Ti$_{9}$C$_{7}$ (space group P-31m) was studied in r²SCAN, where its bulk modulus equals 203 GPa.

Within r2SCAN+rVV10, the NbS$_{2}$Br$_{2}$ homobilayer (remark: this method failed a lab check: normal stiffness) is found to have a normal stiffness of 42.5 GPa/nm.

Within r2SCAN+rVV10 with HSE06 band edges, BaTe$_{3}$(101) (P-42$_{1}$m) covered by PbI$_{2}$(0001) (P6$_{3}$mc) [4H polytype] is found to have a valence offset (film less substrate) of -0.887 eV and a conduction offset (film less substrate) of -0.0704 eV.

P42/mnm CoGa3(111) on F-43m ZnTe(111)B, fit 3 was studied in r2SCAN+rVV10 with HSE06 band edges (remark: this method failed a lab check: a barrier's change between two metals on one substrate), where its electron barrier equals 1.19 eV and its hole barrier equals 0.842 eV.

CaGeN$_{2}$(100) (I-42d) covered by LiCl(100) (Fm-3m) was studied in r2SCAN+rVV10 with HSE06 band edges, where its valence offset (film less substrate) equals -2.44 eV and its conduction offset (film less substrate) equals 1.45 eV.

orthorhombic molybdenum nickel boride was studied in r²SCAN, where its energy of formation equals -0.50 eV/atom.

BaNb$_{2}$O$_{6}$(001) (C222$_{1}$) covered by AgCl(100) (Fm-3m), fit 2 was studied in r2SCAN+rVV10 with HSE06 band edges, where its valence offset (film less substrate) equals 1.20 eV and its conduction offset (film less substrate) equals -0.778 eV.

Within r2SCAN+rVV10, Rh(111) on LiTaO3(10−10) (lithium niobate structure) (remark: this method failed a lab check: a work of adhesion's change between two substrates) is found to have a work of separation of 1.46 J/m², a work of adhesion (at most twice the metal's surface energy) of 1.46 J/m² and a contact angle of 117 degrees.

Within r2SCAN+rVV10, Pnma YScO3(100) on Pnma Bi2S3(100) is found to have a work of separation of 0.656 J/m², a shortest distance across of 2.34 Å and an interface dipole of -0.509 eV.

a (100)-oriented Zr$_{4}$Ta$_{5}$Os$_{2}$Al surface (space group Amm2) was studied in r²SCAN, where its surface energy equals 2.47 J/m2.

Within r2SCAN+rVV10, InNbO$_{4}$(110) (P2/c) on a PbS(110) (Fm-3m) substrate is found to have a work of separation of 0.623 J/m², a shortest distance across of 2.36 Å and an interface dipole of 0.413 eV.

Within r2SCAN+rVV10 with HSE06 band edges, I-42d ZnSiAs2(110) on Pnma SrTa2O6(001) is found to have a valence offset (film less substrate) of 3.51 eV and a conduction offset (film less substrate) of 0.402 eV.

Pnnm Pd2B(101) on I-42d CuGaS2(101) was studied in r2SCAN+rVV10 (remark: this method failed a lab check: work of separation), where its work of separation equals 1.27 J/m².

Within r2SCAN+rVV10, TaB$_{2}$(10-11) (P6/mmm) on a MgB$_{4}$(100) (Pnma) substrate is found to have a shortest distance across of 1.78 Å and an interface dipole of 0.881 eV.

LuPO$_{4}$(100) (I4$_{1}$/amd) on a KHoS$_{2}$(0001) (R-3m) substrate was studied in r2SCAN+rVV10, where its work of separation equals 0.203 J/m², its shortest distance across equals 2.88 Å and its interface dipole equals 0.460 eV.

Within r2SCAN+rVV10 with HSE06 band edges, CaAg(111) (Cmcm)/AlSb(110) (F-43m) (remark: this method failed a lab check: a barrier's change between two metals on one substrate) is found to have an electron barrier of 0.779 eV and a hole barrier of 0.775 eV.

Ti$_{2}$MoB$_{2}$ (space group P4/mbm) was studied in r²SCAN, where its bulk modulus equals 228 GPa.

an Al$_{0.9}$Zr$_{0.1}$O$_{0.94}$N$_{0.4}$/4H-SiC stack was studied in dielectric-dependent PBE0 (remark: a learned potential made the glass), where its theoretical insulator gap equals 5.30 eV.

Within r2SCAN+rVV10, GaP(100) (F-43m) on a CaZnF$_{4}$(001) (I4$_{1}$/a) substrate is found to have a work of separation of 0.953 J/m², a shortest distance across of 2.09 Å and an interface dipole of 1.17 eV.

Within r2SCAN+rVV10, Fe$_{2}$O$_{3}$(0001) (R-3c) on a ZnGeO$_{3}$(0001) (R-3) substrate is found to have a work of separation of 2.26 J/m², a shortest distance across of 2.16 Å and an interface dipole of -0.563 eV.

Within r2SCAN+rVV10, Pb$_{2}$O$_{3}$(10-2) (P2$_{1}$/c) on a SiO$_{2}$(10-10) (P3$_{2}$21) substrate is found to have a shortest distance across of 1.63 Å.

I41/amd Sn(100) on Fm-3m SrS(100) was studied in r2SCAN+rVV10 with HSE06 band edges (remark: this method failed a lab check: a barrier's change between two metals on one substrate), where its electron barrier equals 1.59 eV and its hole barrier equals 1.83 eV.

Within r2SCAN+rVV10 with HSE06 band edges, GeSb$_{2}$Te$_{4}$(0001) (R-3m) covered by SrCl$_{2}$(111) (Fm-3m) is found to have a valence offset (film less substrate) of -3.33 eV and a conduction offset (film less substrate) of 3.09 eV.

Within r²SCAN, Si(111) with a Gd overlayer is found to have an interface energy of -1.72 J/m².

KCl(100) (Fm-3m) covered by BaAl$_{2}$Te$_{4}$(100) (P4/nbm) was studied in r2SCAN+rVV10 with HSE06 band edges, where its valence offset (film less substrate) equals 2.32 eV and its conduction offset (film less substrate) equals -2.27 eV.

Within r2SCAN+rVV10 with HSE06 band edges, CaSnO$_{3}$(01-12) (R-3) covered by CaF$_{2}$(110) (Fm-3m) is found to have a valence offset (film less substrate) of -2.52 eV and a conduction offset (film less substrate) of 2.17 eV.

Within HSE, Mg$_{2}$Zn$_{2}$InNS$_{4}$ (space group P3m1) is found to have a theoretical band gap of 0.00 eV.

WN(10-10) (P-6m2) on a GeO$_{2}$(100) (P4$_{2}$/mnm) substrate, fit 2 was studied in r2SCAN+rVV10 (remark: this method failed a lab check: work of separation), where its work of separation equals 1.11 J/m².

F-43m BP(100) on Pmc21 ScAlN2(010) [wurtzite (10-10)] was studied in r2SCAN+rVV10 with HSE06 band edges, where its valence offset (film less substrate) equals 2.31 eV and its conduction offset (film less substrate) equals 0.0455 eV.

Within r2SCAN+rVV10, NbN(10-11) (P-6m2) on an AlGaN$_{2}$(010) (Pmc2$_{1}$) [wurtzite (10-10)] substrate (remark: this method failed a lab check: work of separation) is found to have a work of separation of 2.80 J/m².

WC-type ruthenium monoboride was studied in r²SCAN, where its density equals 9.24 g/cm³, its energy above competing phases equals -58 meV/atom, its cohesive energy equals 6.60 eV/atom and its states at Fermi level equals 0.25 per eV per atom.

Within r2SCAN+rVV10, 1L-WSe$_{2}$ in contact with IrO$_{2}$(110) is found to have a unrelaxed work of separation of 0.478 J/m², a spacing of 2.33 Å, a work function of the contact of 6.13 eV and a change of vacuum level on adding the sheet of -0.854 eV.